Calculated properties

## MnSe (space group R$\bar{3}$m), -1% (0001) biaxial strain
PBEsol+U results
largest single-site spin moment (m$_{max}$): 4.479 Bohr magnetons

## Sc$_{2}$BiFeO$_{6}$ (space group Cm), -1% (001) biaxial strain
DFT (PBEsol) results
largest single-site spin moment (m$_{max}$): 3.832 Bohr magnetons
strain energy E$_{s}$: 1.023 meV per atom
average in-plane stress (tensile positive): -0.744 GPa